DFT results

Ni5Fe2Mn3 (P4/mmm)
functional: DFT (PBEsol)
remark: doubtful: it includes the strain energy of another functional's geometry
ΔH_f: 0.08 eV atom⁻¹

CdSbS2Br (C2/m)
functional: r2SCAN meta-GGA
ΔH_f: -0.68 eV atom⁻¹

Y2MgO4 (I4/mmm)
functional: DFT (PBEsol)
ΔH_f: -3.22 eV atom⁻¹

ZrTiGe2Si2 (C2)
functional: DFT (PBEsol)
ΔH_f: -0.58 eV atom⁻¹

ordered Hg0.5Zn0.5Se (P3m1)
functional: SevenNet-0 (machine-learned potential)
ΔH_f: -0.44 eV atom⁻¹

CaGe2 (I4/mmm)
functional: revTPSS
ΔH_f: -0.42 eV atom⁻¹

YScN2 (C2)
functional: DFT (PBEsol)
remark: doubtful: it includes the strain energy of another functional's geometry
ΔH_f: -1.91 eV atom⁻¹

Ru3IrO8 (C2/m)
functional: MACE-MPA-0 (machine-learned potential)
ΔH_f: -1.12 eV atom⁻¹

MgHg2ZnO4 (Pmmm)
functional: DFT (PBE)
ΔH_f: -0.87 eV atom⁻¹

CdVLu (I4mm)
functional: AM05
remark: not the ground state; doubtful: it includes the strain energy of another functional's geometry
ΔH_f: 0.25 eV atom⁻¹

Al3PAs2 (P3m1)
functional: DFT-LDA
ΔH_f: -0.51 eV atom⁻¹

WAlCN (P3m1)
functional: r2SCAN meta-GGA
remark: doubtful: it includes the strain energy of another functional's geometry
ΔH_f: -0.35 eV atom⁻¹

CaLiP (P-62m)
functional: DFT-LDA
remark: doubtful: it includes the strain energy of another functional's geometry
ΔH_f: -1.11 eV atom⁻¹

Cr3Er2Ge (Ama2)
functional: DFT (PBE)
ΔH_f: -0.03 eV atom⁻¹

SnInCuAu2 (P3m1)
functional: PET-OMAD-S (machine-learned potential)
ΔH_f: -0.10 eV atom⁻¹

AlIn2Sb3 (P3m1)
functional: r2SCAN meta-GGA
remark: doubtful: it includes the strain energy of another functional's geometry
ΔH_f: -0.23 eV atom⁻¹

Zn3SnO4 (Cm)
functional: DFT-LDA
remark: doubtful: it includes the strain energy of another functional's geometry
ΔH_f: -1.41 eV atom⁻¹

MoZrSiGe (Pmmm)
functional: r2SCAN meta-GGA
ΔH_f: -0.20 eV atom⁻¹

ordered PbS0.25Se0.75 (Pmmm)
functional: PET-MAD-S 1.6 (machine-learned potential)
ΔH_f: -0.69 eV atom⁻¹

B3PAsSb (P3m1)
functional: DFT (PBEsol)
ΔH_f: 0.08 eV atom⁻¹

VInSr2O6 (P4/mmm)
functional: DFT (PBEsol)
ΔH_f: -2.44 eV atom⁻¹

Al2TiHf3C2 (P-6m2)
functional: r2SCAN meta-GGA
ΔH_f: -0.80 eV atom⁻¹

Ga8MgNa (C2/m)
functional: DFT (PBEsol)
ΔH_f: -0.09 eV atom⁻¹

Pb2CGe (P-4m2)
functional: DFT (PBE)
remark: doubtful: it includes the strain energy of another functional's geometry
ΔH_f: 0.97 eV atom⁻¹

Ba3HfTi2O9 (P4mm)
functional: DFT (PBE)
ΔH_f: -3.17 eV atom⁻¹

WV7CN5 (Amm2)
functional: r2SCAN meta-GGA
remark: doubtful: it includes the strain energy of another functional's geometry
ΔH_f: -0.94 eV atom⁻¹

VAlO4 (Cmmm)
functional: DFT (PBE)
ΔH_f: -2.52 eV atom⁻¹

NbCrO4 (Imm2)
functional: DFT (PBE)
ΔH_f: -2.29 eV atom⁻¹

Cu4CdMgSn2S8 (P-42m)
functional: DFT (PBEsol)
ΔH_f: -0.54 eV atom⁻¹

VHfCN (R3m)
functional: r2SCAN meta-GGA
remark: doubtful: it includes the strain energy of another functional's geometry
ΔH_f: -1.20 eV atom⁻¹

Hg6SeTe5 (P3m1)
functional: MACE-MPA-0 (machine-learned potential)
ΔH_f: -0.19 eV atom⁻¹

Ga5AlN6 (Cm)
functional: DFT (PBE)
ΔH_f: -0.60 eV atom⁻¹